First-principles data

Calculations on RbGeCl₃ (rubidium germanium chloride) (R3c, #161) with r2SCAN meta-GGA yield a formation energy from the elements of -1.49 eV/atom.

Calculations on Na₂BeH₄ (P2₁/m, #11) with r2SCAN meta-GGA yield a formation energy from the elements of -0.30 eV/atom.

Calculations on In4Te5 (P-3m1) with r2SCAN+rVV10 yield a formation energy from the elements of -0.40 eV/atom.

Calculations on NaHgIn₂ (P4/mmm, #123) with r2SCAN meta-GGA yield a formation energy from the elements of -0.15 eV/atom.

With DFT (PBEsol), we obtain for LiMgAg (I4mm, #107) a formation energy from the elements of -0.19 eV/atom.

With r2SCAN+rVV10, we obtain for Ba2MgMoO6 (Fm-3m) a formation energy from the elements of -2.96 eV/atom.

Calculations on Ac₂GeCl₂ (P3̄m1, #164) with r2SCAN+rVV10 yield a formation energy from the elements of -2.02 eV/atom.

With r2SCAN+rVV10, we obtain for La₃CdCl₃ (Pm3̄m, #221) a formation energy from the elements of -1.69 eV/atom.

Calculations on SrRhSi (P4/nmm, #129) with r2SCAN meta-GGA yield a formation energy from the elements of -0.85 eV/atom.

With r2SCAN+rVV10, we obtain for ZrSn₂ (Fddd, #70) a formation energy from the elements of -0.49 eV/atom.

With r2SCAN+rVV10, we obtain for KPS3 (R3c) a formation energy from the elements of -0.71 eV/atom.

Calculations on Hg2Nb2O6Se (Fd-3m) with r2SCAN meta-GGA yield a formation energy from the elements of -1.91 eV/atom.